Calculated properties

Rb2BaCd2O4 (C2/m) by GGA-PBEsol (remark: without LO-TO splitting) => top optical phonon 484 cm-1
ZrTe2 (R-3m) by r²SCAN+D3(BJ) (remark: without LO-TO splitting) => top optical phonon 224 cm-1
Co₂Ni₃Ag (P4/mmm), +1.5% biaxial strain in the (001) plane, other dimensions held by EAM (force field) (remark: without LO-TO splitting) => top optical phonon 282 cm-1
Ge₆SiC (P3m1), -1.5% biaxial strain in the (0001) plane by GGA-PBEsol (remark: without LO-TO splitting) => top optical phonon 629 cm-1
RbTe (Pbam) by SG4 (remark: without LO-TO splitting) => top optical phonon 159 cm-1
Ca2Au3Ga (Pmm2), on the lattice of Ba2Au3Ga by HSE (remark: without LO-TO splitting) => top optical phonon 164 cm-1
ZrTiPbO2 (Cmcm) by SevenNet-l3i5 (machine-learned potential) (remark: doubtful: it relaxed to a cell whose proportions differ from the given one's by over 8%; without LO-TO splitting) => top optical phonon 498 cm-1
Ti₃MoSi₂ (Cmmm) by SevenNet-l3i5 (machine-learned potential) (remark: without LO-TO splitting) => top optical phonon 332 cm-1
CdHg₅S₂Se₄ (P1), +1% biaxial strain in the (001) plane by optPBE-vdW (remark: without LO-TO splitting) => top optical phonon 241 cm-1
CuZn₂AlS₄ (I4̄2m) by r²SCAN+D3(BJ) (remark: without LO-TO splitting) => top optical phonon 444 cm-1
Sc₂Ga₃N₅ (Imm2) by r²SCAN (remark: without LO-TO splitting) => top optical phonon 686 cm-1
Sn₄GeTe₅ (I4) by r²SCAN (remark: without LO-TO splitting) => top optical phonon 144 cm-1